Mg3ZnO4 (P-43m) by PET-OMat-S (machine-learned potential) => volume 12.3 Å³ per atom
AgCoIn4Ni5Pd (No. 25) by DFT (PBE) => formation energy 0.03 eV per atom
Ge3Si (No. 8), neutral germanium vacancy defect (site 8 of 9), supercell of 36 atoms, under silicon-rich conditions by DFT (PBEsol) (remark: doubtful: it includes the strain energy of another functional's geometry) => formation energy 2.72 eV
ScIn2Al3S3Te6, sheet by DFT (PBEsol) (remark: doubtful: it includes the strain energy of another functional's geometry) => energy of mixing from InAlSTe2 and ScAlSTe2 as such sheets 11.61 meV/atom